interfacial Bi in the Cu(111)/Ti-TiN(111) coincidence interface (Ti-terminated TiN), Γ = 1/0.66 atoms/nm², 4:3 interface supercell, twisted by 30°, TiN lattice strained -2.4% and -2.4%
functional: r2SCAN meta-GGA
remark: not checked against measurements; an idealized interface, with no sites tried inside the TiN
segregation energy from a substitutional site in bulk Cu (negative if bound) (most stable site): -0.40 eV

Zr at the Σ5 (001) twist grain boundary in fcc Cu, solute coverage of one atom per 0.64 nm²
functional: r2SCAN meta-GGA
remark: this method missed its lab check
segregation energy from a substitutional site in bulk Cu (negative if bound) (most stable site): -0.86 eV

S solute at the CSL-matched Cu(111)‖Ru(0001) interface, one impurity atom per 0.72 nm², near-coincidence match of 13:12 surface cells, in-plane rotation 16.1°, misfit accommodated by straining the ruthenium -2.7% and -2.7%
functional: GGA-PBEsol
remark: not checked against measurements; an idealized interface, with no sites tried inside the Ru
segregation energy from a substitutional site in bulk Cu (negative if bound) (most stable site): -0.59 eV

P solute at the Cu(111)∥bcc-Ta(110) CSL interface, one impurity atom per 0.78 nm², near-coincidence match of 14:10 surface cells, in-plane rotation 10.2°, misfit accommodated by straining the tantalum 3.1% and -2.7%
functional: RPBE
remark: not checked against measurements; an idealized interface, with no sites tried inside the Ta
segregation energy from a substitutional site in bulk Cu (negative if bound) (most stable site): -0.80 eV

interfacial Al in the Cu(111)/TaN(111) coincidence cell (rocksalt TaN terminated by Ta), solute at an Cu site, 1.1 Å from the interface plane, 0.72 nm² of interface per solute atom, matching 13:9 surface unit cells, rotated 13.9°, TaN at -2.3% and -2.3% strain
functional: r2SCAN meta-GGA
remark: not checked against measurements; an idealized interface, with no sites tried inside the TaN; the partner has distorted
segregation energy from a substitutional site in bulk Cu (negative if bound): -0.13 eV

Mn at the coincidence interface of Cu(111) with two sheets of graphene, one solute atom per 0.66 nm², matched at 12:13 surface cells, rotated by 16.1°, graphene strained by -1.5% and -1.5%
functional: RPBE+D4
remark: not checked against measurements; an idealized interface, with no sites tried inside the graphene
segregation energy from a substitutional site in bulk Cu (negative if bound) (most stable site): -0.13 eV

Au at the coincidence interface of Cu(111) with β-Si3N4(0001), one solute atom per 0.50 nm², matched at 9:1 surface cells, rotated by 0°, Si3N4 strained by -0.3% and -0.3%
functional: RPBE
remark: not checked against measurements; an idealized interface, with no sites tried inside the Si3N4
segregation energy from a substitutional site in bulk Cu (negative if bound) (most stable site): -0.23 eV

Al at the coherent Cu(111)–2 ML h-BN interface, substituting on the most compressed Cu site, one solute atom per 0.66 nm², matched at 1:1 surface cells, rotated by 0°, BN strained by 0.7% and 0.7%
functional: r2SCAN+rVV10
remark: not checked against measurements; an idealized interface, with no sites tried inside the BN
segregation energy from a substitutional site in bulk Cu (negative if bound): 0.08 eV